Crystal; Symmetry; Case; Theory; Remark; Result
methylated amorphous SiO2 with 2.8 Si-CH3/nm² and 1.4 OH/nm² (model of SiOCH); -; FC6H4NH2 adsorbed, 10 Pa gas pressure, 1.45 nm² cell; transition-state theory on r2SCAN+rVV10; "not checked against measurements; one patch of a glass that a learned potential made; the slab may have a lower form"; log10 of the equilibrium fractional coverage by the intact molecule, ignoring reactions (250 °C) -5.4
gaseous RuFCl3; -; name: trichlorofluororuthenium; ωB97M-V without VV10//ωB97X-D3(BJ); a ground state's spin is unsure; dipole moment 0.15 D
a-Ga-Zn-O (cation ratio Ga:Zn = 1:2); -; "Zn atom (neighbours O at 1.96, 1.96, 2.02 and 2.06 Å; nearest metal Zn at 2.79 Å; 4.03 Å from the defect) at an O vacancy (charge +1; the missing O was bonded to 2 Ga and 1 Zn; nearest metals Zn at 1.8 Å, Ga at 1.9 Å, Ga at 2.3 Å, Zn at 2.8 Å and Ga at 3.4 Å)"; HSE06 on r2SCAN geometries; "not checked against measurements; a learned potential made the glass; it may ionize in a larger cell; the isotropic part lacks core polarization; this form is never the stable one in HSE06"; "isotropic ⁶⁷Zn hyperfine coupling 19.8 MHz; principal ⁶⁷Zn hyperfine value (smallest in size) 18.7 MHz; principal ⁶⁷Zn hyperfine value (middle in size) 19.5 MHz; principal ⁶⁷Zn hyperfine value (largest in size) 21.3 MHz"
TiN(111) slab capped by a complete O plane in place of the next N plane, with one O–H bond per three capping O atoms; -; "C atom (in C6H19N2Si, which has no bond to the surface; bonded to 3 H and N; C-N 1.46 Å) of reacted SiMe2(NMe2)2 (turned into C6H19N2Si (with H from the slab, with no bond to the surface)), adsorption density 1.08 nm⁻²"; r2SCAN+rVV10; "an idealized termination; other products may be lower"; "shortest bond length C-H 1.09 Å; longest bond length C-H 1.10 Å; height above the adsorbate-free surface's top heavy atom 2.7 Å"
cleavage of the Sn–O bond of the tin silicate cluster model Sn(OH)3-OSi(OH)3 by OH⁻ in water; -; 1 M etchant, +3 explicit H2O, hydrolytic cleavage; ωB97M-V/C-PCM//B3LYP-D4; "this method missed its lab check; rough, as its top isn't a saddle; the metal has fewer neighbors than in many solids, so may react far more easily than its film; the metal may hold too few waters; ωB97M-V's barriers on metals are below measured ones; forms with a further bridge, which can be much lower, were left out"; "Gibbs energy barrier at 25 °C (largest rise from the reactants or any minimum reached first) 37.4 kJ/mol; log10 of the Eyring rate per bond in s⁻¹ (25 °C, 1 mol/L of etchant) 6.2"
RuAl; Pm-3m; randomly placed interstitial O atoms, 6.1 per 100 lattice sites, atoms at rest, averaged over directions; PBEsol + Kubo-Greenwood; not checked against measurements; "residual resistivity 43.3 μΩ cm; residual resistivity per defect concentration 7.1 μΩ cm per % of sites"
bare anatase TiO2(001); -; etch step CF4(g) → CF3 (on 1 O and 1 Ti) + F (on 1 Ti) (CF4 breaking its C-F bond), 1.28 nm² cell; rev-vdW-DF2//r2SCAN+rVV10; not checked against measurements; "adsorption energy before reaction (negative if bound) -0.14 eV; reaction energy (from the separated reactants to the product) -2.36 eV"
the aqueous cleavage of the Si-Si bond of Si(BH3⁻)(SiH3)(OH)-SiH3 (a cluster model of silicon with boron) by HF; -; 3 further explicit waters, etchant at 1 mol/L, direct path with no adduct; ωB97M-V/SMD//B3LYP-D4; this method missed its lab check; "electronic energy of the reactant complex relative to the separated reactants -34.0 kJ/mol; electronic energy of the first transition state relative to the separated reactants (Si-F forms, Si-Si breaks and 2 H transfers) 35.6 kJ/mol; electronic energy of the intermediate relative to the separated reactants (with the bond broken and a new group on the center) 15.4 kJ/mol; electronic energy of the second transition state relative to the separated reactants (2 H transfers) 24.9 kJ/mol; electronic energy of the product complex relative to the separated reactants -145.1 kJ/mol"
monoclinic HfO2; P2_1/c; Nb–vacancy complex (NbHf–VO), 3-coordinate O site, mean O–Hf bond length 2.08 Å, spin-only moments 0 μB (charge +3) and 1 μB (charge +2); r2SCAN; the pair isn't bound at some charges; "mass-weighted displacement ΔQ between the charge states (+3/+2) 2.57 amu^½ Å; largest displacement of an atom between the charge states (+3/+2) 0.21 Å"
amorphous InGaZnO4 cooled from the melt at 270 K/ps; -; "O atom (of a hydroxyl; neighbours In at 2.31 Å (which has 4 O), In at 2.40 Å (6 O), In at 2.46 Å (7 O), In at 2.57 Å (6 O); H at 0.976 Å; 0.98 Å from the defect) at interstitial H (charge -1; as a hydroxyl; nearest metals Zn at 2.3 Å, In at 2.5 Å, In at 2.6 Å, In at 2.7 Å and In at 2.9 Å)"; r2SCAN; "not checked against measurements; a learned potential made the glass; metals trap two of the electrons, and in HSE06 such forms are almost never as stable as charge +1; without the cell's charged background, about 0.2 eV higher per unit of positive charge; with the core hole its sign may differ"; "initial-state O 1s binding-energy shift (relative to its element's mean in the defect-free film) 0.57 eV; initial-state O 1s binding-energy shift (relative to the same atom without the defect) 0.60 eV"
clean W(110) surface; -; "Si2Cl6 adsorbed on a full inhibitor layer of aniline (bound by aniline → C6H6N* + ½ H2; 2.0 per nm²), less one molecule per cell,, 1.48 nm² of surface per supercell"; r2SCAN+rVV10; "not checked against measurements; a better pose may have been missed"; molecular adsorption energy (negative if bound) -0.81 eV
neutral Si–O bond hydrolysis in Si(OH)2F–OSiH3 (SiO2 cluster model) in water; -; 3 additional explicit water molecules, pure water, associative mechanism; LC-ωPBE-D3(BJ)/SMD//B3LYP-D4; "this method missed its lab check; in ωB97M-V/SMD it lies below a neighboring minimum, so is no barrier from that side"; Gibbs energy of the second transition state relative to the separated reactants (H transfer, 25 °C) 44.6 kJ/mol
bare Ru(0001); -; "reaction [C2H3O2]* + Hf(NMe2)4 → NMe2* + [C2H3O2]Hf(NMe2)3* (Hf(NMe2)4 = tetrakis(dimethylamido)hafnium) at a full inhibitor layer of acetic acid (bound by AcOH → C2H3O2* + ½ H2; 7.6 per nm²), less one molecule per cell,, 1.57 nm² cell, gas at 10 Pa"; transition-state theory on r2SCAN+rVV10; "not checked against measurements; with estimated vibrations"; "log10 of the prefactor of the reaction from the adsorbed state in s⁻¹ (250 °C) 8.6; log10 of the rate constant of the reaction from the adsorbed state in s⁻¹ (250 °C) -8.3"
4H-SiC; P63mc; interstitial W, 4H polytype, charge +1, spin 1/2, about C3v symmetry, nucleus: Si with 4 C at 1.88 to 1.89 Å, 3.67 Å from the atom with the most spin, mean of 3 alike; PBEsol on HSE06 geometries; the isotropic part lacks core polarization; "isotropic ²⁹Si hyperfine coupling a -14.6 MHz; axial ²⁹Si hyperfine coupling b (A∥ = a + 2b) -1.21 MHz"
vacuum-separated Hf0.5Zr0.5O2 (010) slab containing 8 cation planes and constructed from the non-centrosymmetric orthorhombic structure (space group Pca2_1); -; [001] polar axis, Hf and Zr on alternating atomic planes, pristine surfaces; one-shot HSE06 on r2SCAN+rVV10 orbitals and geometries; "this method missed its lab check; the k-mesh can miss a band edge"; ionisation energy (from the bulk band edge, mean of both faces) 8.43 eV
Mg-doped antipolar orthorhombic Pbca ZrO2 with 3.12% Mg on the cation sites and 1.56% charge-compensating O vacancies on the O sites; -; ε_xx = ε_yy = -2% referred to the polar phase's (001) plane, this phase's own lowest-energy orientation, one SQS realization, Zr31MgO63; LDA; not checked against measurements; "shortest edge of the pseudocubic cell 4.914 Å; middle edge of the pseudocubic cell 5.099 Å; longest edge of the pseudocubic cell 5.213 Å"